Sc9Bi3C2N (P-3m1) / r2SCAN+SOC / density of states within about 0.4 eV of the Fermi level 0.706 states/eV per atom / energy of mixing from Sc3BiN and Sc3BiC in the Pm-3m structure -0.524 meV/atom
InGa3AlSb5 (Cm) / r2SCAN+D3(BJ) (remark: doubtful: it includes the strain energy of another functional's geometry) / formation energy -0.20 eV/atom
InSn3(0001) surface (P63/mmc), film thickness 10.9 Å / DFT-HSE06 / calculated band gap 0.00 eV
LiCd2GaS4 (I-42m) / DFT (LDA) / calculated widest gap near the Fermi level 1.763 eV / calculated gap between filled and empty levels 1.763 eV
Ba3Al2GeSi (Imm2) / DFT-r2SCAN / formation energy -0.53 eV/atom
LiTlSe2 (I-42d) / PET-OMAD-S (machine-learned potential) / volume 26.8 Å³/atom
CaGaAl2(001) surface (Pnma), film thickness 11.3 Å / DFT-PBEsol / surface energy 0.96 J/m2
CsAu2P (Cmcm), (010) surface, 14.4 Å film / HSE12 / calculated band gap 1.87 eV